crystal; case; theory; shortest As–C bond length [Å]; distance from As to its farthest bonded C neighbor [Å]
gaseous triethylarsine (AsEt3); As atom (bonded to 3 C), one molecule in free space; r2SCAN+rVV10; 1.98; 1.99